DFT results

With r²SCAN+rVV10 shifted to the HSE06 gap, we obtain for CaCl12Mg5 (space group C2/m, monoclinic) a refractive index n (λ → ∞) of 1.71, a clamped-ion dielectric permittivity ε(∞) of 2.91, a real part of the complex refractive index at 589 nm of 1.73, a birefringence Δn at long wavelengths of 0.026, a refractive-index anisotropy at 589 nm of 0.028 and an Abbe number of 51.